DFT results

According to PBEsol + spin-orbit coupling, CuAuSn (I4/mmm) has a room-temperature resistivity of 11.0 μΩ cm.